Task: estimate the r2SCAN+rVV10 result for zinc cyanamide (I-4m2).
Answer: heat of formation -0.16 eV/atom

Q: What does r2SCAN+rVV10 give for Ca3Pm3TlSnN2 (R-3m)?
A: The volume is 23.8 Å³ per atom.

Task: estimate the r2SCAN+U result for NaTlRhMo2O3(PO4)3 (P1).
Answer: magnetization M 0.09 Bohr magnetons per atom

Task: estimate the r2SCAN+U result for Mg3Fe9O16 (P2).
Answer: calculated electronic band gap 0.83 eV

Q: What does r2SCAN+U give for NiCd4O5 (C2/m)?
A: The mass per unit volume is 7.99 g/cc and the energy relative to competing phases is 50 meV/atom.

Task: estimate the r2SCAN+rVV10 result for La2SiN2S2 (P-1).
Answer: calculated electronic band gap 2.12 eV

Task: estimate the r2SCAN+rVV10 result for RuSiO6 (P-1).
Answer: mass per unit volume 3.61 g/cc, energy relative to competing phases 68 meV/atom and E_coh per atom 5.14 eV/atom

Task: estimate the r2SCAN result for AlMn2Li (Fm-3m).
Answer: K0 65 GPa

Task: estimate the r2SCAN+rVV10 result for XeBr2 (Pmc21).
Answer: mass per unit volume 3.87 g/cc and E_coh per atom 1.05 eV/atom

Q: What does r2SCAN give for the (11-20) surface of Sc2Au4ZnAl (P-3m1)?
A: The workfunction is 4.37 eV.

Q: What does r2SCAN give for ZnCs2Si (Cmcm)?
A: The calculated electronic band gap is 0.79 eV.

Task: estimate the r2SCAN result for the (20-21) surface of D019 WCo3 (P63/mmc).
Answer: specific surface energy 2.99 J m⁻²

Q: What does r2SCAN+rVV10 give for GeSb2O7 (C2/c)?
A: The volume is 10.8 Å³ per atom.

Q: What does r2SCAN+U give for GaInNi2O5 (P-1)?
A: The energy relative to competing phases is 37 meV/atom.

Q: What does r2SCAN+U give for NiSi2O5 (Pbcn)?
A: The largest atom-resolved magnetic moment is 1.69 μ_B, the μ_0M_s is 0.00 T and the ferromagnetic stabilization energy relative to the lowest competing magnetic order is -2 meV per magnetic atom.

Task: estimate the r2SCAN result for the (010) surface plane of β-boron trioxide.
Answer: specific surface energy 0.63 J m⁻²
Measurements on B2O3 (phase not stated) find a mean surface energy of 0.096 J/m² (solid).